Y_Hf at the 180° domain wall on (010) in polar orthorhombic HfO₂ (space group Pca2_1), with the tetragonal pattern reversed and the polar layers in register, which is locally Pbca, at +1% biaxial strain across the polar axis, charge -1, defect at (0, 0, 0) of the non-polar parent's cell, one defect per 53 Å² of wall by r2SCAN+rVV10 → smallest Y bond length, most stable domain-wall configuration 2.17 Å, QB(Y), lowest-energy site at the wall 2.25 e, minimum Y bond length in the lower-energy domain 2.17 Å, Bader charge of Y in its preferred domain 2.25 e